Simulation summary

At the rSCAN level, Zn2GeS3 (P3m1) (remark: doubtful: it includes the strain energy of another functional's geometry) shows a heat of formation of -0.62 eV atom⁻¹.